Calculated properties

When Ga-site Os in IGZO (#10) (cation-ordered structure, total magnetic moment 1 μB for q = +2 and 0 μB for q = +1) is calculated with HSE06 hybrid DFT (remark: the spin is unsure), the mass-weighted displacement ΔQ between the charge states (+2/+1) is 2.05 amu^½ Å and the largest displacement of an atom between the charge states (+2/+1) is 0.10 Å.